a-Ta2O5, reaction Ta-O + HBr → Ta-Br + H-O of one molecule with one Ta-O bond, reacted configuration for one typical 1.81 Å bond, starting first shell of attacked Ta: 5 O, of departing O: 2 Ta, starting angle at O 141°
functional: r2SCAN+rVV10
remark: a learned potential made the glass; other bonds change too; the molecule splits at another bond first; the attacked bond doesn't fully break; the search may have missed a lower form
Bader charge on Ta at the site of attack: 2.83 e
net Bader charge on the departing O: -1.30 e
net atomic charge of the molecule's Br from Bader analysis: -0.52 e
net atomic charge of the transferred H from Bader analysis: 0.66 e